Computed values

Compound	Symmetry	Method	Result
Ta4S9Cl8	I4mm	r2SCAN+rVV10	nearest-neighbour spacing d(S–S) 2.06 Å; distance between the nearest tantalum and chlorine atoms 2.32 Å; distance between the nearest tantalum and sulfur atoms 2.48 Å
Na3Cr2TiS6	C2/m, #12	r2SCAN+SOC	m_orb(Cr) for M ∥ b -0.018 Bohr magnetons; m_orb(Ti) for M ∥ b -0.018 Bohr magnetons; m_L(Cr) with the spin axis along [1 0 −0.04] -0.019 Bohr magnetons; m_L(Ti) with the spin axis along [1 0 −0.04] -0.019 Bohr magnetons